Q: What does B2GP-PLYP-D3(BJ)//ωB97X-D3(BJ) give for the gas-phase reaction e + HfO(OH)₂ → Hf(OH)₂ + O⁺ + 2e (remark: not checked against measurements)?
A: The thermochemical threshold energy at 0 K is 20.59 eV.

Task: estimate the ωB97X-D3(BJ) result for gaseous SiCl2(C2H4)⁻ (doublet, rearranged, anion of: dichloro(ethylene)silicon).
Answer: shortest Si-Cl distance 2.208 Å and shortest Si-C distance 1.975 Å